formula	symmetry	theory	remark	result
Cu3Al3SiSe8	P-4	HSE06	-	calculated direct band gap 2.60 eV; D<sub>calc</sub> 4.56 g/cm^3; formation energy ΔE<sub>cp</sub> relative to the most competing phases 12 meV atom⁻¹
tetragonal Ag<sub>2</sub>HgSe<sub>4</sub>Sn	I-4, No. 82	HSE06	-	calculated direct band gap 0.43 eV
LiNd2S3	C2/m	r2SCAN	-	cell volume per atom 23 Å³ per atom
fergusonite NbO<sub>4</sub>Y	-	r2SCAN	with a line 73% as strong at 131 cm⁻¹	Raman shift of the strongest line from 120 to 400 cm⁻¹ 325 cm⁻¹